{"compound": "the gas-phase dissociation TiCpBr → TiCp + Br", "method": "CCSD(T)//ωB97X-D3(BJ)", "remark": "not checked against measurements; a ground state's spin is unsure", "D_0 [eV]": 4.89}
{"compound": "the gas-phase dissociation MgH(tBu) → Mg(tBu) + H", "method": "ωB97M-V//ωB97X-D3(BJ)", "remark": "not checked against measurements", "D_0 [eV]": 2.92}
{"compound": "gas-phase dissociation HfCl3(NHMe) → HfCl3 + NHMe", "method": "CCSD(T)//ωB97X-D3(BJ)", "remark": "not checked against measurements", "D_0 [eV]": 4.44}
{"compound": "cleavage of the Fe(CO)(NO)₂–CO bond in gas-phase Fe(CO)₂(NO)₂", "method": "ωB97M-V//ωB97X-D3(BJ)", "remark": "not checked against measurements; spin-contaminated", "D_0 [eV]": 0.84}